formula & symmetry & system & functional & total spin magnetic moment of the cell [Bohr magnetons] \\
\hline
LiNbO3-type zinc metagermanate & R3c & Re atom occupying a Ge lattice site, 1/8 substitution & DFT (PBEsol) & 2.926 \\